Simulation summary

CoGa2Y in Cmcm, #63 by r2SCAN → atomic volume 17.2 Å³/atom